BEEF-vdW gives aluminum at the silicon position (site 3 of 4) in orthorhombic Ge₂Ni₃Pt₃Si₄ in Pmm2, #25 (1-in-16 replacement) (remark: doubtful: it includes the strain energy of another functional's geometry) an energy of substitution of -0.7 eV.
DFT-PBEsol predicts that hydrogen at the fluorine position in rhombohedral F₆GaK₂Tl in R3̄, #148 (1-in-18 replacement) has an energy of substitution of 4.1 eV.
DFT (r2SCAN) predicts that K substituting for Na (site 4 of 4) in Na4MgGe2Se6 in C2 (1 in 8) has an energy of substitution of 0.0 eV.
hybrid DFT (HSE06) predicts that rhombohedral NiSi₂Sr in R3m, #160 has a theoretical band-gap energy of 0.0 eV.
PBEsol+D3(BJ) predicts that the (010) surface of SrHOI in Pnma (4.2 Å film) has a VBM depth below vacuum of 5.9 eV.
MACE-MPA-0 (machine-learned potential) predicts that the neutral oxygen vacancy in cubic AlBa₂O₆Ta in Fm3̄m, #225 (relative to the pure elements, supercell of 40 atoms) has an E_f of 6.3 eV.
DD-r2SCANH predicts that scandium at the strontium position in cubic perovskite CsF₃Sr (1-in-8 replacement) (remark: doubtful: the run may have ended in a false, metastable or unconverged electronic or spin state) has a theoretical widest band gap in the vicinity of the Fermi level of 9.685 eV, a net magnetic moment of the simulation cell (spin only) of 1 Bohr magnetons and a largest local magnetic moment (spin contribution) of 0.024 Bohr magnetons.
hybrid DFT (HSE06) predicts that the neutral niobium vacancy in tetragonal HfNbO₄ in P4̄2₁m, #113 (periodic cell with 24 atoms) (remark: doubtful: a missing or small moment may come from starting with too little spin, or none) has a DOS within ~0.4 eV of EF of 0.275 states/eV per atom.